Calculated properties

Zr2FeIr2CoAl2 (space group P-4m2) by hybrid DFT (HSE06) => density of electronic states g(E) within roughly 0.2 eV on either side of the Fermi level 0.109 states/eV per atom, spin polarisation of the electronic states near the Fermi level 100 %, maximum local spin moment 1.608 μ_B
ordered SnS0.5Se1.5 (space group P3m1), in the Mo2SSe3 lattice by TASK => calculated E_gap 0.00 eV
tetragonal VIr by PBEsol+DMFT => maximum PM-phase persistent d-shell moment 0.293 μ_B, largest instantaneous d-electron local moment 1.861 μ_B, effective mass enhancement 1.254
La4Ag2PbGa (space group R-3m) by optB88-vdW => density of electronic states g(E) within roughly 0.2 eV on either side of the Fermi level 0.985 states/eV per atom
wadsleyite (Mg2SiO4), +2.4% biaxial strain parallel to (001) by DFT (r2SCAN) => strain energy 11.67 meV atom⁻¹, mean in-plane stress (negative in compression) 8.005 GPa
NpSO5, sheet, +3.6% biaxial strain in its plane by DFT (PBEsol) => maximum local spin moment 0.771 μ_B, strain energy 10.54 meV atom⁻¹, mean normal membrane stress (tension positive) 1.578 N/m
AuCu2Hg (space group I-4m2) by hybrid DFT (HSE06) => enthalpy of formation -0.01 eV per atom
NbS2 (space group P-6m2), at p = 4 GPa by r2SCAN+D3(BJ) => cell volume per atom 19.3 Å3/atom
ZnMoN2 (space group P-3m1) by DFT (PBEsol) => cell volume per atom 9.9 Å3/atom
C4H4Br2 (space group P-1), in the C4H4I2 lattice by rVV10 => calculated E_gap 2.65 eV
Hg2GeSiAs4 (space group Aem2) by DFT (r2SCAN) => calculated E_gap 0.00 eV
CdPtF6 (space group P-31c) by SevenNet-0 (machine-learned potential) => compression modulus 35 GPa